Calculated properties

As₂O [Pmn2₁] by derived from perturbation theory for the dielectric response (r2SCAN) -> Δn (in-plane) 0.414
NbAs₂S₂ [P3̄m1] by r2SCAN+D3 -> net magnetic moment μ 0.0 Bohr magnetons per atom
Zr₂ReIn [P4/mmm] by phonons alone in PBEsol, at 300 K -> electron MFP at room temperature 11.9 nm
rocksalt TbSb by DFT-r2SCAN -> ΔEf -1.4 eV/atom
LiPbCl₃ [Cmcm] by DFT-PBEsol -> ΔEf -1.5 eV/atom
ilmenite-type MgGeO₃ [R3̄] by DFT-HSE06 -> net magnetic moment μ 0.0 Bohr magnetons per atom
Sc2PdAu [Fm-3m] by DFT-r2SCAN -> solar absorptance of a flat surface 38 %, plasmonic figure of merit −ε′/ε″ at 633 nm 0.90, reflectance at 633 nm 57 %, daylight transmittance at a film thickness of 10 nm 65 %, difference in reflectivity between polarization directions at a wavelength of 633 nm 0 points, intermediate-to-maximum principal plasma frequency ratio 1
CsPdTlAs₂ [Cmcm] by r2SCAN, of the electrons alone, at long wavelengths -> birefringence δ 1.097, n 3.943
Hg2TaOF5 [P1] by DFT-HSE06 -> calculated energy band gap 4.3 eV
PSBr [Ama2] by r2SCAN+D4 -> calculated energy band gap 2.4 eV
ReCuAl [P4/nmm] by r2SCAN+rVV10 -> mass per unit volume 11.68 g/cm^3, energy relative to competing phases -3 meV atom⁻¹, cohesive energy per atom 5.56 eV/atom, total DOS at the Fermi energy 0.30 per eV per atom
In₃AsTe₂Br₂ [P3m1] by r2SCAN+rVV10 -> volume per atom 34 Å³ per atom
Sc2TiSb3 [R-3m] by DFT-PBE -> ΔEf -0.8 eV/atom
BaMgCdAs₂ [P3m1], temperature: 300, bands: hse06, carriers: electrons, doping: 19 by derived from HSE06 and from r2SCAN's bands fitted to HSE06's (with spin-orbit coupling) -> bandgap calculated with spin–orbit coupling (SOC) 1.17 eV
Hg₂GeSe [P3̄m1] by r2SCAN+rVV10, for the best-conducting or the mean polarisation -> first plasmon energy Ep (best-conducting or mean polarisation) 11.60 eV
ordered W₀.₂₅Mo₀.₇₅C [P6̄m2] by r2SCAN, from the Fermi surface -> mean intraband plasma frequency 3.91 eV